DFT results

According to DFT-r2SCAN, CaRh2Al9 (space group I41/amd) has a mean Bader charge (Ca) of 1.36 e, a mean Bader charge (Rh) of -4.35 e and a mean Bader charge (Al) of 0.82 e.